Calculated properties

C36 HfZn2 in P63/mmc, (10-11) surface; r²SCAN; E$_{surf}$: 1.76 J/m²
half-Heusler BiNiSc(100) surface, no spin; r²SCAN; E$_{surf}$: 1.33 J/m²
NiTi$_2$Zr(001) surface in No. 63, no spin; r²SCAN; E$_{surf}$: 2.24 J/m²
PdSbO4 in I41md, (110) surface; r2SCAN+rVV10; E$_{surf}$: 1.36 J/m²
InKSe$_2$(110) surface in No. 140; r2SCAN+rVV10; E$_{surf}$: 0.35 J/m²
MnF2 in Fm-3m, (111) surface; r2SCAN+U; E$_{surf}$: 0.46 J/m²
Ti2Ge in P-62m, (20-21) surface; r²SCAN; E$_{surf}$: 2.08 J/m²
CaCoN in P42/mmc, (100) surface; r²SCAN; E$_{surf}$: 1.55 J/m²
ordered Ta$_{0.5}$Nb$_{1.5}$Ni(110) surface in No. 42, no spin; r²SCAN; E$_{surf}$: 2.67 J/m²
zinc-blende InAs in F-43m, (311) surface; r2SCAN+rVV10; E$_{surf}$: 0.85 J/m²; vs measured: InAs (F-43m): surface energy 0.43 J/m² (single crystal, (110) face, indentation)
InSbSe2 in R-3m, (10-17) surface; r2SCAN+rVV10; E$_{surf}$: 0.33 J/m²
Rh$_3$Ru$_2$FeSc$_2$B$_2$(310) surface in No. 55; r²SCAN; E$_{surf}$: 2.44 J/m²
GaNiLa(100) surface in No. 14, no spin; r²SCAN; E$_{surf}$: 0.97 J/m²
Ta$_3$ZrLaO$_{11}$(001) surface in No. 5; r²SCAN (remark: perhaps lowered by a distortion); E$_{surf}$: 1.92 J/m²
HfMoP in P-62m, (30-31) surface; r²SCAN; E$_{surf}$: 2.55 J/m²
Sn$_4$FeMn(110) surface in No. 97; r²SCAN; E$_{surf}$: 0.71 J/m²